Calculated properties

r2SCAN + one-dimensional multiphonon theory with HSE06 coupling run on monoclinic hafnium oxide (P21/c), Si-for-Hf substitution, total magnetic moment 1 μB for q = -1 and 0 μB for q = -2 (remark: such values missed their lab check badly, and real capture can be far faster) finished: direct multiphonon capture cross-section at 300 K (electron capture at charge -1) = 4e-18 cm²
r2SCAN + one-dimensional multiphonon theory with HSE06 coupling run on 4H-silicon carbide, P-for-Si substitution adjacent to the H interstitial, at the k site of the Si sublattice, magnetization 0 μB (charge state +2) and 1 μB (charge state +1), metastable geometry in charge state +1 (remark: one charge is never the lowest (negative U); it has rearranged away from the named sites; the pair isn't bound at some charges; one vibration describes it poorly; such values missed their lab check badly, and real capture can be far faster) finished: direct multiphonon capture cross-section at 300 K (hole capture at charge +1) = 2.9e-24 cm²
HISS + one-dimensional multiphonon theory with HSE06 coupling run on β-silicon nitride, N interstitial, total magnetic moment 1 μB for q = -2 and 0 μB for q = -3, metastable configuration at q = -2 (remark: one charge is never the lowest (negative U); an unsure charge correction; from an extrapolated curve; other routes probably dominate; such values missed their lab check badly, and real capture can be far faster) finished: direct multiphonon capture cross-section at 300 K (hole capture at charge -3) = 1.1e-18 cm²